Computed values

[optB88-vdW//rev-vdW-DF2] CH3CC* → CH2CC* + H* on Ru(0001) (remark: not checked against measurements): ΔEr (each adsorbed species calculated separately) = 0.20 eV
[r2SCAN+rVV10//rev-vdW-DF2] H2* + F* → HF* + H* on Mo(110) (remark: not checked against measurements): ΔEr (each adsorbed species calculated separately) = 0.75 eV